DFT results

With r²SCAN+rVV10, we obtain for HCOOH on the rutile SnO2 (110) surface, bare (coverage 0.78 per nm², intact) (remark: at best metastable, as a reacted form is lower in r2SCAN+rVV10) an adsorbate charge state from Bader charge analysis (net charge, electron gain negative) of 0.08 e and a vacuum level shift upon adsorption of -0.92 eV. With LDA on r²SCAN+rVV10 geometries, we obtain for substitutional Y on the Hf site with a paired O vacancy at the 180° domain boundary on the (010) plane in polar Pca2₁ HfO2 (with the tetragonal pattern reversed and the polar layers in register, which is locally Pbca, charge +1, defect at (0, 0, 0) and (0.25, -0.25, 0.25) of the non-polar parent's cell, 3-fold O site, one defect per 53 Å² of wall, wall moving with oxygen crossing the cation plane) (remark: not checked against measurements) a domain-wall motion barrier without the defect, for the same wall area of 0.840 eV.